With HSE06, we obtain for interstitial N in zinc-blende gallium arsenide (space group F-43m) (minimum-energy configuration at every charge state) an E_f(strained) − E_f(unstrained) for q = -1 at EF = E_VBM, hydrostatic ΔV/V0 = -1.5% of 71 meV, an E_f(strained) − E_f(unstrained) for q = -1 at EF = E_VBM, hydrostatic ΔV/V0 = +1.5% of -71 meV, a formation energy shift for q = -1 at EF = EV under -2% in-plane biaxial strain on (001), energetically preferred orientation of -239 meV, a formation energy shift for q = -1 at EF = EV under +2% in-plane biaxial strain on (001), energetically preferred orientation of -373 meV, a change in defect formation energy at -1% strain under uniaxial stress along [110] for charge state -1, most favorable orientation, Fermi level at the VBM of -123 meV and a change in defect formation energy at +1% strain under uniaxial stress along [110] for charge state -1, most favorable orientation, Fermi level at the VBM of -103 meV.